DFT results

tetragonal ordered CdSe0.5S0.5 in I-42d (at 300 K) was studied in r2SCAN+rVV10, where its cubic forces at classical thermal displacements percent of harmonic equals 24, its four phonon percent of heat carrying phonons scattering equals 39 and its tunnelling percent of conductivity equals 2. orthorhombic CuCs2F4 in Cmce was studied in r2SCAN meta-GGA, where its rms displacement along one axis at 0 K (Cs) equals 0.046 Å, its rms displacement along one axis at 0 K (Cu) equals 0.047 Å and its rms displacement along one axis at 0 K (F) equals 0.071 Å. Within r2SCAN meta-GGA, moganite (silica) is found to have a strongest infrared line of 1073 cm-1, a strongest infrared line's intensity of 602 km/mol, a total infrared intensity of 2427 km/mol and a highest polar longitudinal frequency of 1255 cm-1. Within r2SCAN meta-GGA, orthorhombic SnRhCuS4 in Imma is found to have a volume of 18.7 Å³ per atom. Within r2SCAN meta-GGA, monoclinic WBiSbO6 in C2 is found to have a spontaneous polarisation of 111 μC/cm², a switching barrier upper bound of 41.9 meV/atom, a polar well depth upper bound of 31.0 meV/atom, an ideal switching field upper bound of 15.0 MV/cm and a non-polar reference's energy above the crystal of 31.0 meV/atom. Within r2SCAN+SOC, free holes in orthorhombic Pt3Cs2S4 in Fmmm is found to have a Seebeck coefficient at 600 K (doping 1e+18 per cm³) of 722 μV/K, a Seebeck coefficient at 600 K (doping 1e+19 per cm³) of 524 μV/K, a Seebeck coefficient at 600 K (doping 1e+20 per cm³) of 327 μV/K and a Seebeck coefficient at 600 K (doping 1e+21 per cm³) of 139 μV/K. monoclinic GaInCu2Te2Se2 in C2 was studied in HSE06+SOC, where its undoped Seebeck coefficient (600 K) equals -456 μV/K and its undoped Seebeck coefficient (900 K) equals -309 μV/K. Within r2SCAN meta-GGA, monoclinic Y13La3O24 in C2 is found to have a volume of 15.6 Å³ per atom. Within r2SCAN meta-GGA, monoclinic cesium diuranate in C2/m is found to have a strongest infrared line of 392 cm-1, a strongest infrared line's intensity of 2531 km/mol, a total infrared intensity of 10015 km/mol and a highest polar longitudinal frequency of 874 cm-1. Within r2SCAN meta-GGA, monoclinic MoNa2O2F4 in P2_1/c is found to have a strongest infrared line of 946 cm-1, a strongest infrared line's intensity of 471 km/mol, a total infrared intensity of 2540 km/mol and a highest polar longitudinal frequency of 1024 cm-1. Ba2MgAsP in Cmc21 was studied in r2SCAN+rVV10, where its rms displacement at 298 K (Ba, a) equals 0.101 Å, its rms displacement at 298 K (Ba, b) equals 0.110 Å, its rms displacement at 298 K (Ba, c) equals 0.107 Å, its rms displacement at 298 K (Mg, a) equals 0.098 Å, its rms displacement at 298 K (Mg, b) equals 0.110 Å and its rms displacement at 298 K (Mg, c) equals 0.117 Å. Within r2SCAN+rVV10, monoclinic bismuth diselenide in C2/m is found to have a rms displacement along one axis at 0 K (Bi) of 0.040 Å and a rms displacement along one axis at 0 K (Se) of 0.047 Å.